DFT results

Compound, System, Functional, Remark, Result
"H-passivated Si₀.₂₅Ge₀.₇₅(001)-2×1, except at the reaction site", "reaction SiHCl3(g) → SiHCl2* + Cl* (dissociative adsorption) at the two atoms of one dimer (bare Si and bare Si), 2.51 nm² cell", rev-vdW-DF2//r²SCAN+rVV10, r2SCAN+rVV10 missed its lab check on barriers; one random arrangement of the alloy, activation barrier (from the adsorbed state) 0.24 eV; transition-state energy (relative to the separated reactants) -0.13 eV; reverse barrier 2.03 eV; overall barrier (largest rise from any state to a later one) 0.24 eV
H/Si(111) at a coverage of one H on each first-layer Si, "reaction Si-H* + AlMe3 → Si-AlMe2* + CH4 (ligand exchange on a hydrogen-ended surface), 1.15 nm² cell", HSE06-D3(BJ)//r²SCAN+rVV10 with a ωB97M-V cluster correction, not checked against measurements, "activation barrier (from the adsorbed state) 1.34 eV; transition-state energy (relative to the separated reactants) 0.85 eV; reverse barrier (from the adsorbed products) 1.70 eV; overall barrier (largest rise from any state to a later one, desorption included) 1.34 eV"
OH-terminated amorphous InGaZnO₄ (6.9 OH/nm²), "reaction O-H* + O-MoF5* → (O)2MoF4* + HF (later ligand exchange; following O-H* + MoF6 → O-MoF5* + HF; the grafted Mo is bonded to one O and one OH of the surface), 1.16 nm² cell", HSE06-D3(BJ)//r²SCAN+rVV10, r2SCAN+rVV10 missed its lab check on barriers; one patch of a glass that a learned potential made, "activation barrier 0.97 eV; reverse barrier (from the adsorbed products) 0.53 eV; overall barrier (largest rise from any state to a later one, desorption included) 0.97 eV"
α-cristobalite SiO2(101) with 4.9 single silanols per nm², "reaction O-SiMe2(NMe2)* + H → O-SiMe(NMe2)* + CH4 (ligand's removal by a hydrogen atom; following O-H* + SiMe2(NMe2)2 → O-SiMe2(NMe2)* + HNMe2; the grafted Si is bonded to one O of the surface), 1.63 nm² cell", r²SCAN+rVV10, not checked against measurements, "activation barrier (from the adsorbed state) 1.10 eV; transition-state energy (relative to the separated reactants) 1.05 eV; reverse barrier (from the adsorbed products) 1.88 eV; overall barrier (largest rise from any state to a later one, desorption included) 1.10 eV"
clean Cu(111), "reaction HBpin → C6H12BO2* + H* (by C-H scission; HBpin = pinacolborane), 0.88 nm² cell", rev-vdW-DF2//r²SCAN+rVV10, r2SCAN+rVV10 missed its lab check on barriers, activation barrier (from the adsorbed state) 1.44 eV; transition-state energy (relative to the separated reactants) 0.98 eV
"H-precovered 4H-SiC(0001̄) surface with bilayer steps, bare only where the reaction needs open sites", "reaction GeH4(g) → GeH3* + H* (dissociative adsorption; GeH3 goes to the C atom and H to the Si atom) at an atom of a step's edge and a top atom bonded to it (bare Si and bare C), 2.62 nm² cell", RPBE//r²SCAN+rVV10, r2SCAN+rVV10 missed its lab check on barriers, activation barrier (from the adsorbed state) 0.33 eV; transition-state energy (relative to the separated reactants) 0.51 eV; reverse barrier 2.60 eV; overall barrier (largest rise from any state to a later one) 0.51 eV
clean Si(001)-2x1, "reaction SiH2Cl2(g) → SiHCl2* + H* (dissociative adsorption; SiHCl2 goes to the Ge atom and H to the Si atom) at neighbouring atoms of two dimers in one row (bare Si and bare Ge), 2.36 nm² cell", rev-vdW-DF2//r²SCAN+rVV10, r2SCAN+rVV10 missed its lab check on barriers; the path was followed in a higher electronic state, activation barrier (from the adsorbed state) 0.41 eV; transition-state energy (relative to the separated reactants) -0.03 eV; reverse barrier 1.50 eV; overall barrier (largest rise from any state to a later one) 0.41 eV
a-HfO₂ with a surface OH coverage of 6.7 per nm², "reaction OH* + ethanedithiol → C2H5S2* + H2O (ethanedithiol = 1,2-ethanedithiol), 1.19 nm² cell", r²SCAN+rVV10, this method missed its lab check on barriers; a lower path may exist; one patch of a glass that a learned potential made, activation barrier (from the adsorbed state) 0.51 eV; transition-state energy (relative to the separated reactants) -0.69 eV
β-Si₃N₄(0001) with 6.0 surface NH₂ and 6.0 surface NH species per square nanometre, "reaction N-H* + WF6 → N-WF5* + HF (first ligand exchange), 1.50 nm² cell", HSE06-D3(BJ)//r²SCAN+rVV10, r2SCAN+rVV10 missed its lab check on barriers; other bonds change too, "activation barrier (from the adsorbed state) 1.04 eV; transition-state energy (relative to the separated reactants) -0.05 eV; reverse barrier (from the adsorbed products) 0.83 eV; overall barrier (largest rise from any state to a later one, desorption included) 1.04 eV"
a-Al₂O₃ with a surface OH coverage of 7.2 per nm², "reaction O-H* + HfCp(OMe)3 → O-Hf(OMe)3* + CpH (HfCp(OMe)3 = (cyclopentadienyl)trimethoxohafnium), 1.11 nm² cell", optB88-vdW//r²SCAN+rVV10, r2SCAN+rVV10 missed its lab check on barriers; a higher saddle may lie on the way; a lower path may exist; crowded by its periodic images; one patch of a glass that a learned potential made; other bonds change too; the slab has a lower form, activation barrier (from the adsorbed state) 1.02 eV; transition-state energy (relative to the separated reactants) -0.95 eV
non-crystalline Y₂Si₂O₇, "reaction Si-O + H2O → Si-OH + H-O of one molecule with one Si-O bond, at one 1.57 Å bond picked for a low transition state, with the attacked Si bonded to 4 O, and the leaving O to 1 Si and 1 Y at an angle of 139° to the bond", PBE0-D3(BJ) on r²SCAN+rVV10 geometries, "barely checked against measurements; a learned potential made the glass; other bonds change too; probably about 0.2 eV too low, to judge by coupled cluster on molecules; the search is unsure in glasses with a metal; the highest of 2 saddles; includes the molecule's move from another atom, where it may react more easily; the attacked bond doesn't fully break; a higher saddle may lie on the way", activation barrier (from the molecule's lowest state beside the bond) 0.94 eV
"H/Ge(001)-(2×1), H-covered everywhere but the reaction site", "reaction PH3(g) → PH2* + H* (dissociative adsorption; PH2 goes to the Ge atom and H to the Sn atom) at the two atoms of one dimer (bare Ge and bare Sn), 2.56 nm² cell", HSE06-D3(BJ)//r²SCAN+rVV10, r2SCAN+rVV10 missed its lab check on barriers, activation barrier (from the adsorbed state) 1.11 eV; transition-state energy (relative to the separated reactants) -0.01 eV; reverse barrier 1.42 eV
rutile TiO₂(110) slab chlorinated to 2.6 terminal Cl and 2.6 bridging Cl per square nanometer, "etch step *TiCl2 + *O + HF(g) + HF(g) → *TiCl2-F + *O-H + HF(g) (HF splitting its H-F bond over TiCl2 and O, with a second HF as the proton's relay), at a site where one Ti atom starts bonded to O at 1.83, O at 1.84, O at 1.96, O at 2.01, Cl at 2.47, Cl at 2.50 Å, 1.15 nm² cell", RPBE//r²SCAN+rVV10, not checked against measurements; a barrierless path may exist; a higher saddle may lie on the way; includes the strain of a crowded layer; sensitive to the slab's thickness; the barrier may be largely the molecule's release from another site; the saddle covers only a later part of the step, activation barrier (from the adsorbed state) 1.25 eV; transition-state energy (relative to the separated reactants) 0.83 eV
ZnF₂(110) slab, "ligand transfer F* + Si(CH3)4 → CH3* + SiF(CH3)3, which hands CH3 to a top Zn atom (originally bonded to 5 F), 1.65 nm² cell", rev-vdW-DF2//r²SCAN+rVV10, r2SCAN+rVV10 missed its lab check on barriers, "activation barrier (from the adsorbed state) 1.60 eV; transition-state energy (relative to the separated reactants) 0.86 eV; reverse barrier (from the adsorbed products) 1.29 eV; overall barrier (largest rise from any state to a later one, desorption included) 1.60 eV"
(110) face of molybdenum with 0.5 monolayer of atomic oxygen in a (2×1) superstructure on threefold-coordinated hollow sites, "reaction HfCl4 → HfCl3* + Cl* (dissociative adsorption), 1.12 nm² cell", r²SCAN+rVV10, this method missed its lab check on barriers; a higher saddle may lie on the way; other bonds change too, activation barrier (from the start of the path) 0.02 eV; transition-state energy (relative to the separated reactants) -2.52 eV; reverse barrier 0.29 eV
clean W(110), "reaction WF5* → WF4* + F* (further dissociation; following WF6 → WF5* + F*; the grafted W is bonded to four W of the surface), 1.13 nm² cell", rev-vdW-DF2//r²SCAN+rVV10, not checked against measurements, activation barrier 0.23 eV; reverse barrier 0.77 eV
non-crystalline ZrSiO₄, "reaction Si-O + H2O → Si-OH + H-O of one molecule with one Si-O bond, at the bond with the lowest transition state found", r²SCAN on r²SCAN+rVV10 geometries, "barely checked against measurements; a learned potential made the glass; probably about 0.2 eV too low, to judge by coupled cluster on molecules; the search is unsure in glasses with a metal; includes the molecule's move from another atom, where it may react more easily", activation barrier (from the molecule's lowest state beside the bond) 0.71 eV
clean Re(0001), "etch step NF3(g) → F (on 1 Re) + NF2 (on 1 Re) (NF3 breaking its N-F bond), 1.05 nm² cell", r²SCAN+rVV10, not checked against measurements, activation barrier (from the adsorbed state) 0.04 eV; transition-state energy (relative to the separated reactants) -0.57 eV; reverse barrier 2.55 eV; overall barrier (largest rise from any state to a later one) 0.04 eV
"Ge(111), with one F on each top Ge atom", "etch step (*Ge)2GeF2 + HF(g) → (*Ge)GeF3 + *GeH (HF breaking the Ge-Ge back bond; once the site has reacted with 1 F2), 1.25 nm² cell", RPBE//r²SCAN+rVV10, r2SCAN+rVV10 missed its lab check on barriers; an adsorbed atom starts beneath the surface; other bonds change too, activation barrier (from the adsorbed state) 0.99 eV; transition-state energy (relative to the separated reactants) 1.02 eV; reverse barrier 0.62 eV; overall barrier (largest rise from any state to a later one) 1.02 eV
"H-covered Si0.75Ge0.25(001)-2×1, strained to the lattice of Si (−1.0%)", "reaction H* + H* → H2(g) (recombinative desorption) at the two atoms of one dimer (Si-H and Si-H), 2.36 nm² cell", RPBE//r²SCAN+rVV10, r2SCAN+rVV10 missed its lab check on barriers; one random arrangement of the alloy, activation barrier 2.52 eV; reverse barrier (from the adsorbed products) 0.72 eV
non-crystalline Ga₂O₃, "reaction Ga-O + H2O → Ga-OH + H-O of one molecule with one Ga-O bond, at one 1.89 Å bond picked for a low transition state, with the attacked Ga bonded to 5 O, and the leaving O to 3 Ga at angles of 103° and 118° to the bond", PBE0-D3(BJ) on r²SCAN+rVV10 geometries, "barely checked against measurements; a learned potential made the glass; other bonds change too; probably about 0.2 eV too low, to judge by coupled cluster on molecules; the search is unsure in glasses with a metal; next to no barrier is left with zero-point energy", activation barrier (from the molecule's lowest state beside the bond) 0.01 eV
"Cu₂O(100) model of the Cu native oxide, with 5.6 bridging OH sites per nm²", "reaction OH* + aniline → NHPh* + H2O, 1.43 nm² cell", r²SCAN+rVV10, this method missed its lab check on barriers, activation barrier (from the adsorbed state) 0.64 eV; transition-state energy (relative to the separated reactants) -0.27 eV
clean Ru(0001), "etch step CF4(g) → CF3 (on 1 Ru) + F (on 3 Ru) (CF4 breaking its C-F bond), 1.01 nm² cell", rev-vdW-DF2//r²SCAN+rVV10, not checked against measurements, activation barrier (from the adsorbed state) 1.57 eV; transition-state energy (relative to the separated reactants) 1.45 eV; reverse barrier 2.21 eV; overall barrier (largest rise from any state to a later one) 1.57 eV